First-principles data

[GGA-PBE] tetragonal RhNiAl2 (P4/mmm): E_form = -0.85 eV/atom
[GGA-PBE] TiMn2 Laves phase (remark: doubtful): magnetization M = 0.26 μB/atom